Simulation summary

Compound & Method & Remark & Formation energy referenced to gas-phase H$_2$O, PH$_3$, HF and H$_2$ [eV] \\
\hline
PF$_2$O adsorbed on the Ru(0001) surface & RPBE//rev-vdW-DF2 & the same calculation in rev-vdW-DF2 missed its lab check & -1.99 \\